Compound; Symmetry; Case; Theory; Remark; Result
intermetallic AlRe3; Fm-3m; -; PET-MAD-S 1.6 (machine-learned potential); -; wavenumber of the lowest-lying optical phonon at the Brillouin zone centre (negative if imaginary) 101.3 cm⁻¹
K2TaNbO6; P4/mmm; -0.5% biaxial strain in the (110) plane; GGA-PBEsol; -; "E_strain 0.902 meV/atom; half-trace of the in-plane stress tensor (compression negative) -2.005 GPa"
W2IrNi; Pmmm; -; SevenNet-l3i5 (machine-learned potential); doubtful: it relaxed to a cell whose proportions differ from the given one's by over 8%; "shear modulus (VRH average) 67.74 GPa; VRH Young's modulus 189.8 GPa; νH 0.401; polycrystalline longitudinal sound velocity 4.802 km/s; vt (polycrystal) 1.955 km/s; elastic Debye temperature θD 270.3 K"
silver lithium chloride (AgLiCl2); R-3m; [0001] axis strained uniaxially by -0.5%; GGA-PBEsol; -; wavenumber of the lowest-lying optical phonon at the Brillouin zone centre (negative if imaginary) 86.22 cm⁻¹
tin platinum sulfide (SnPt2S6); P-31m; (0001) plane strained biaxially by +2%, remaining dimensions unchanged; PBE+D3(BJ); -; wavenumber of the lowest-lying optical phonon at the Brillouin zone centre (negative if imaginary) 84.12 cm⁻¹
molybdenum aluminum silicide (Mo6AlSi); Pm-3; -; GGA-PBE; -; formation energy per atom -0.3 eV/atom
Sb2CO5; Imm2; P = 1.5 GPa; PBE+D3(BJ); -; mh* (harmonic average over directions) 1.435 mₑ
intermetallic Fe2PtNi; Pmmm; (010) biaxial strain, ε = +4.5%; GGA-PBEsol; -; net magnetic moment μ 1.7 μ_B/atom
cesium sodium cadmium phosphide (CsNaCd8P6); Pmmm; -; MACE-MPA-0 (machine-learned potential); -; average volume per atom 26 A^3/atom
indium chromium oxide (InCrO3); R3c; -; GGA-PBE; -; average volume per atom 11 A^3/atom
tungsten tetraboride; Immm; -; rev-vdW-DF2; -; density of states N(E) averaged over approximately EF ± 0.4 eV 0.098 states/eV per atom
AgNaB2Se4; I422; P = 8 GPa; GGA-PBEsol; -; relative volume change -11.29 %